compound & symmetry & system & method & remark & result \\
\hline
reaction Ru(Cp)* + O* → Ru* + cyclo[CH(O)CHCHCHCH]* on Ru(10-11) & - & - & rev-vdW-DF2 & this method puts whole depositions too far uphill & reaction energy (each species adsorbed separately) 1.05 eV \\
C (carbon) & No. 227 & substitutional Cu impurity, charge -1, spin 1, about C2v symmetry, nucleus: Cu with 8 C at 1.76 to 2.49 Å, part of the defect and with the most spin & PBEsol on HSE06 geometries & - & net spin on the atom (in its Voronoi cell) 0.551 electrons \\
Hf$_{3}$P$_{2}$ & No. 62 & r2SCAN-relaxed structure, b < c < a & DFT (r2SCAN) & - & ballistic conductance per area (across the (001) plane) 0.267 ×10¹⁵ S/m²; ballistic conductance per area (across the (100) plane) 0.255 ×10¹⁵ S/m²; ballistic conductance per area (across the (010) plane) 0.235 ×10¹⁵ S/m²; ballistic conductance per area (across the (110) plane) 0.240 ×10¹⁵ S/m²; ballistic conductance per area (across the (101) plane) 0.268 ×10¹⁵ S/m²; ballistic conductance per area (across the (011) plane) 0.243 ×10¹⁵ S/m² \\
HfAl in amorphous form & - & rapidly cooled from the melt, vibrations excluded & r²SCAN + Kubo-Greenwood on PBEsol geometries & this method missed its lab check on glasses; a learned potential made the glass & residual resistivity 199 μΩ cm \\
4H-SiC & P63mc & N on C's site next to a vacancy of Si, 4H polytype, charge -1, spin 1, on the hexagonal site of C and the quasi-cubic site of Si, about Cs symmetry & PBEsol on HSE06 geometries & - & net spin on all the C atoms 1.82 electrons; net spin on all the N atoms 0.00 electrons; net spin on all the Si atoms 0.17 electrons \\
clean Cu(100) & - & N atom (bonded to 2 C, and to Cu of the surface) of intact adsorbed pyridine, at a coverage of 0.99/nm² & PBEsol ΔSCF on r²SCAN+rVV10 geometries & not checked against measurements & core-level N 1s binding-energy shift (relative to N bonded to 2 C in gaseous pyridine, after adding the adsorbate-free surface's work function) -1.85 eV \\
a-InGaZnO$_{4}$ (low density, 5.24 g/cc) & - & O atom (of a hydroxyl; neighbours Ga at 1.93 Å (which has 3 O), In at 2.09 Å (5 O), In at 2.62 Å (6 O); H at 1.012 Å; 1.01 Å from the defect) at interstitial H (charge -1; as a hydroxyl; nearest metals Ga at 2.5 Å, In at 2.6 Å, In at 2.8 Å, In at 2.8 Å and In at 3.1 Å) & LAK ΔSCF on r²SCAN geometries & a learned potential made the glass; metals trap two of the electrons, and in HSE06 such forms are almost never as stable as charge +1; without the cell's charged background, about 0.2 eV higher per unit of positive charge & core-level O 1s binding-energy shift (relative to its element's mean in the defect-free film) 1.25 eV \\
the Σ5 (110)/(7-10)[001] asymmetric tilt grain boundary in diamond-cubic Si & - & - & hybrid DFT (HSE06) & not checked against measurements & work of separation 2.84 J/m² \\
a-In-Zn-O (cation ratio In:Zn = 1:5) & - & O atom (bonded to 4 Zn; 2.82 Å from the defect) at interstitial H (charge -1; as a hydroxyl; nearest metals Zn at 2.4 Å, Zn at 2.5 Å, Zn at 2.5 Å, Zn at 2.5 Å and Zn at 2.6 Å) & HSE06 on r²SCAN geometries & such values missed their lab check; a learned potential made the glass; it may ionize in a larger cell; metals trap two of the electrons, and in HSE06 such forms are almost never as stable as charge +1; the sign means little, as η is near 1 & quadrupole coupling C_Q of ¹⁷O 2.44 MHz \\
gas-phase reaction CH3Cl → CH2Cl + H & - & - & PBE0-D3(BJ) & - & C-H distance to the leaving ligand in the reactant 1.086 Å; total Wiberg-Mayer bond order to the leaving ligand 0.94; relaxed force constant of the bond that breaks 543 N/m; Bader charge on the leaving ligand in the reactant 0.05 e; electronic dissociation energy to unrelaxed fragments 460 kJ/mol \\
gaseous CHF2I & - & name: difluoroiodomethane & ωB97M-V//ωB97X-D3(BJ) & - & I 5p share of the orbital emptied by vertical ionization 98 %; root-mean-square radius of the orbital emptied by vertical ionization 1.5 Å \\
wurtzite AlN with 4.17% B on the cation sublattice & - & (0001)-oriented film at +2% epitaxial strain, biaxial, one Al$_{46}$B$_{2}$N$_{48}$ special quasirandom structure, uniform switching through the hexagonal layered (h-BN-type) phase & DFT-LDA & the same calculation in r2SCAN+rVV10 missed its lab check; real films switch at far lower fields & intrinsic coercive field from the path's steepest slope (forward) 28.1 MV/cm; intrinsic coercive field from the path's steepest slope (backward) 28.1 MV/cm \\
wurtzite gallium nitride & - & vacancy-Mn pair (V$_{\mathrm{Ga}}$–Mn$_{\mathrm{Ga}}$), total magnetic moment 2 μB for q = -1 and 3 μB for q = -2 & HISS & the spin is unsure; may be a broken-symmetry spin state; such barriers missed their lab check, and real ones can be far lower & Marcus capture barrier (electron capture at charge -1) 0.40 eV; Marcus capture barrier (hole capture at charge -2) 0.83 eV \\
amorphous SiO2 with 4.1 OH per nm² & - & surface O atom (bonded to Si, and to Ga of the adsorbate; level with the adsorbate-free surface's top heavy atom; one of 2 alike) beside the adsorbed product of the step O-H* + O-GaEt2* → (O)2GaEt* + C2H6 (earlier: GaEt3 binds at O-H and loses Et as C2H6), coverage 0.69 per nm² & PBEsol ΔSCF on r²SCAN+rVV10 geometries & its lab check passed, but had no case like this; one small patch, and a learned potential made the glass; the surface is metastable, as it has a lower form; the product may have lower forms & core-level O 1s binding energy (from the vacuum level of the adsorbate-free surface, calibrated to one measured line) 537.35 eV; core-level O 1s binding-energy shift (relative to the substrate's own line) -0.81 eV \\
surface step CHCHCCH* + O* → CHCCHC* + OH* on the (211) face of iridium & - & - & RPBE//rev-vdW-DF2 & not checked against measurements & reaction energy (each species adsorbed separately) 0.19 eV \\
amorphous 2:1:2 indium-gallium-zinc oxide & - & O atom (bonded to 2 In and 2 Zn at 2.07 to 2.16 Å), pristine, quenched model 1 & HSE06 on r²SCAN geometries & such values missed their lab check; a learned potential made the glass & quadrupole coupling C_Q of ¹⁷O -1.79 MHz \\